RbInC2O6 (space group R-3) was studied in DFT (PBEsol) (remark: doubtful), where its electron effective mass equals 0.88 m₀.
RuMoSi (space group I4mm) was studied in DFT (PBEsol), where its stiffness matrix element C13 equals 208.6 GPa, its stiffness matrix element C33 equals 390.3 GPa, its stiffness matrix element C44 equals 143.3 GPa, its free-carrier plasma energy averaged over all directions equals 4.821 eV, its in-plane Drude plasma frequency equals 5.254 eV and its c-axis unscreened plasma energy equals 3.811 eV.